Computed values

crystal	space group	system	method	result
intermetallic Ta₂Pd	Fmmm	(100) surface, 12.7 Å thick layer	MS0	density of states within about 0.2 eV of the Fermi level 0.872 states/eV per atom
intermetallic YRuGa₃	Pm-3m	Pb_{Ga} (14-fold site), 1 out of 18	DFT-HSE06	substitution energy 0.0 eV